Computed values

When a surface Si atom (bonded to 3 Ge, and to O of the adsorbate; 0.5 Å below the adsorbate-free surface's top heavy atom) beside intact adsorbed hexafluoroacetylacetone (enol) on adsorbate-free (100) surface of Si0.5Ge0.5 with p(2×2)-ordered tilted dimers (surface concentration Γ = 0.82 nm⁻²) is calculated with r2SCAN+rVV10 (remark: one random arrangement of the alloy), the shortest bond length Si-Ge is 2.38 Å, the longest bond length Si-Ge is 2.41 Å and the bond length Si-O (to the adsorbate) is 1.70 Å.